Simulation summary

Compound; Space group; System; Method; Lowest optical phonon at the zone centre (negative if imaginary) [cm⁻¹]
ZrTaN₂; P-6m2, hexagonal; -; LDA; 149.3
W2CoNi; Pmmm; -; PET-OMat-S (machine-learned potential); 73.55
zinc-blende gallium nitride; -; +1.2% biaxial strain in the (110) plane; GFN1-xTB (tight binding); 393.8
B2Te5; I4/m; -; PET-OMAD-S (machine-learned potential); 78.80
GeGa₂Te₄; R-3m, rhombohedral; -; rVV10; -54.82
AlBNAs; R3m, rhombohedral; -2.25% biaxial strain in the (10-10) plane; PBEsol; 140.7
cubic rhenium trioxide; Pm-3m, cubic; +0.5% biaxial strain in the (110) plane; PET-OMat-S (machine-learned potential); 337.3
GeTaNbO₆; P4₂nm, tetragonal; -; PET-OMat-S (machine-learned potential); -98.17
C; Fmmm; +3% shear strain between [010] and [001]; rVV10; 861.6
MoN (molybdenum mononitride); P6₃/mmc, hexagonal; -; r2SCAN; 113.6
TaNbAs₂; Imm2, orthorhombic; +1% biaxial strain in the (001) plane; PBEsol; 131.6
Ca₂BiTaO₆; P4/mmm, tetragonal; -; MACE-MPA-0 (machine-learned potential); -230.7